DFT results

LDA predicts that Zr-doped anatase TiO$_2$ (3 Zr replacing Ti per 8 f.u.) (one quasi-random cell, stress-free, space group P2, the ideal anatase cell's axes a ≤ b) (remark: not checked against measurements; includes local shifts around the defects) has an average polar displacement of Ti along a of 0.006 Å, an average polar displacement of Ti along b of 0.006 Å, a site-averaged Ti polar displacement δ$_c$ of 0.000 Å and an ionic dipole moment per unit volume from formal charges of 0.7 μC/cm2.
r2SCAN gives C substituting for N in Al$_7$GaN$_8$ (#8) (an ordered alloy, on the 2a site with 3 Al + 1 Ga neighbours at a mean 1.91 Å) (remark: the spin is unsure) a number of unpaired electrons in the +5 charge state of 0.0, a number of unpaired electrons in the +3 charge state of 0.0, a number of unpaired electrons in the +2 charge state of 3, a number of unpaired electrons in the +1 charge state of 2, a number of unpaired electrons in the 0 charge state of 1 and a number of unpaired electrons in the -1 charge state of 0.0.
HSE06 on r2SCAN geometries gives an In atom (bonded to 6 O at 2.07 to 2.65 Å) in low-density non-crystalline InGaZnO$_4$ (mass density 5.24 g/cm³) (defect-free, quenched sample 6) (remark: such values missed their lab check, which had only other elements; a learned potential made the glass) a ¹¹⁵In quadrupole coupling C_Q (eQV_zz/h) of 313 MHz.
r2SCAN+rVV10 gives rearranged F-containing amorphous SiO$_2$ after adsorption of 0.7 HF/nm² (1.45 nm² cell) (remark: a rebuilt layer, which a real surface needn't reach; one patch of a glass that a learned potential made) a mean QTAIM (Bader) atomic charge in the starting surface, surface O subsequently bonded to 1 added H of -1.68 e, a mean QTAIM (Bader) atomic charge of surface O in the modified surface, 1 added H attached of -1.45 e, a mean d(O–Si) of intact back bonds, pre-modification, surface O receiving 1 added H of 1.621 Å and a mean interatomic distance along intact O–Si back bonds in the modified surface, for surface O binding 1 added H of 1.608 Å.
detailed balance with unit sticking on r2SCAN+rVV10//rev-vdW-DF2 predicts that O$_2$ on the Co/Si-terminated (100) surface of CoSi (remark: the same calculation in rev-vdW-DF2 missed its lab check on binding energies; some starts fell apart, so it may be short-lived; the slab's lower magnetic state isn't used) has a log10(k$_{des}$/s⁻¹) at 200 °C of -7.2, a log10(k$_{des}$/s⁻¹) at 300 °C of -3.1 and a log10(k$_{des}$/s⁻¹) at 400 °C of -0.2.
transition-state theory with Eckart tunneling on r2SCAN-D4//ωB97X-D3(BJ) predicts that the gas-phase abstraction Ir(MeCp)(chd) + H → Ir(cyclo[CH2CHCHCHCHCH])(MeCp) + H2 (chd: 1,3-cyclohexadiene) (remark: not checked against measurements) has a log₁₀ of the rate coefficient in cm³ molecule⁻¹ s⁻¹ at 100 °C in the high-pressure limit of -9.6, a log₁₀ of the rate coefficient in cm³ molecule⁻¹ s⁻¹ at 200 °C in the high-pressure limit of -9.8, a log₁₀ of the rate coefficient in cm³ molecule⁻¹ s⁻¹ at 300 °C in the high-pressure limit of -9.9 and a log₁₀ of the rate coefficient in cm³ molecule⁻¹ s⁻¹ at 400 °C in the high-pressure limit of -10.0.
r2SCAN-D4//ωB97X-D3(BJ) predicts that the gas-phase dissociative electron attachment e⁻ + AlCl2(NCO) → AlCl2 + NCO⁻ (remark: not checked against measurements) has a thermochemical threshold at 0 K of 1.64 eV.
r2SCAN gives an O atom (bonded to 4 In; 2.83 Å from the defect) (the higher in coupling of 2 such) at an O vacancy holding one H (charge +1; as H on metal; the missing O was bonded to 4 In; nearest metals In at 1.9 Å, In at 2.2 Å, In at 2.3 Å, In at 2.5 Å and In at 3.7 Å) in In$_2$O$_3$ (amorphous) (remark: such values missed their lab check; a learned potential made the glass; the sign means little, as η is near 1) a C_Q (e²qQ/h) of ¹⁷O of 2.77 MHz and an electric-field-gradient (EFG) asymmetry η of 0.93.
r2SCAN gives an O atom (bonded to 1 In and 2 Ga at 1.81 to 2.18 Å) in amorphous In-Ga-Zn oxide (In:Ga:Zn = 1:3:2) (defect-free, quenched sample 4) (remark: such values missed their lab check; a learned potential made the glass) a C_Q (e²qQ/h) of ¹⁷O of 5.37 MHz and an electric-field-gradient (EFG) asymmetry η of 0.61.
RPBE//r2SCAN+rVV10 predicts that the reaction Si-H* + SiH2(NEt2)2 → Si-SiH2(NEt2)* + HNEt2 (ligand exchange on a hydrogen-ended surface) on silicon (111) surface with one Si–H bond per top-layer atom (1.15 nm² cell) (remark: not checked against measurements) has an initial-state adsorption energy ΔE$_{ads}$ (negative if energetically favourable) of 0.52 eV, an energy of the separated products relative to the separated reactants of 0.49 eV, an overall reaction energy at the most favourable site found (isolated reactants → isolated products) of 0.41 eV, an E(adsorbed products before desorption) − E(separated reactants) of 0.90 eV and a gaseous product desorption energy of -0.41 eV.
HSE06 gives an O vacancy in baddeleyite-type HfO$_2$ (on the O site with 3 Hf neighbours at a mean 2.08 Å, net spin 1 μB at charge +1 and 0 μB at charge 0, in a metastable form at charge 0) (remark: the host also self-traps holes; such values missed their lab check) a PL FWHM (0 K, hole capture, initial charge 0) of 0.48 eV.
scalar-relativistic MP2 gives the Na + Zn system (two neutral atoms in free space) (lowest electronic state found, relative to the separate atoms) (remark: not checked against measurements) an interatomic potential energy U(r) at r = 0.15 Å of 11042.6 eV, an interatomic potential energy U(r) at r = 0.2 Å of 6325.4 eV, an interatomic potential energy U(r) at r = 0.25 Å of 4044.1 eV, an interatomic potential energy U(r) at r = 0.3 Å of 2657.7 eV, an interatomic potential energy U(r) at r = 0.35 Å of 1790.9 eV and an interatomic potential energy U(r) at r = 0.4 Å of 1247.3 eV.
B2GP-PLYP-D3(BJ)//ωB97X-D3(BJ) predicts that the gas-phase dissociative electron attachment e⁻ + Me2SO2 → CH3SO2CH2 + H⁻ (parent molecule: dimethyl sulfone) (remark: not checked against measurements) has a thermochemical threshold at 0 K of 3.86 eV.
PBE0-D3(BJ)/SMD//B3LYP-D4 gives water-induced Si–Si bond scission in the SiH(SiH$_3$)F-SiH$_3$ cluster model of silicon in aqueous solution (3 further explicit waters, in pure water, an alternative to the lowest path found, associative path) (remark: this method missed its lab check) a Gibbs free energy of activation ΔG‡ at 25 °C for the greatest climb from the reactants or any previously reached minimum of 95.2 kJ/mol.
r2SCAN+rVV10 on rescaled r2SCAN geometries predicts that the bound Ar–vacancy pair, with the vacancy on the Sc site, in ScAl$_3$ (#221) (remark: not checked against measurements; the small cell strains the interstitial, raising its energy) has a base-10 logarithm of the number of vacancies per host atom needed to bind half of the argon atoms at 100 °C of -53.8, a base-10 logarithm of the number of vacancies per host atom needed to bind half of the argon atoms at 400 °C of -29.5 and a base-10 logarithm of the number of vacancies per host atom needed to bind half of the argon atoms at 800 °C of -18.2.
PBE0-D3(BJ) on r2SCAN+rVV10 geometries gives the reaction Si-C + HBr → Si-Br + H-C of one molecule with one Si-C bond in amorphous Si$_{28}$B$_{24}$N$_{54}$C$_8$H$_{10}$ cell representing SiBCN with 8 at.% H (at one 1.93 Å bond picked for a low transition state, with the attacked Si bonded to 3 N and 1 C, and the leaving C to 2 B and 2 Si at angles of 95°, 112° and 129° to the bond) (remark: not checked against measurements; the glass is a bond-switching model; this glass's gap and easiest reactions may be those of defects) a ΔE(free molecule + empty glass → pre-reaction complex) of -0.61 eV.